Simulation summary

Q: What does ωB97M-V/SMD//B3LYP-D4 give for the second intermediate in the aqueous cleavage of the Sn-O bond of SnF3-OSi(OH)3 (a cluster model of a silicate of Sn) by HF2⁻ (3 further explicit waters, etchant at 1 mol/L, a path on which the metal first binds the new group; at this point: with the bond whole and a new group other than water on the metal)?
A: The Wiberg bond order (WBO) of the tin–oxygen bond to the leaving group is 0.51, the partial charge on the central Sn from IAO population analysis is 2.12 e and the IAO atomic charge on the departing O atom is -1.03 e.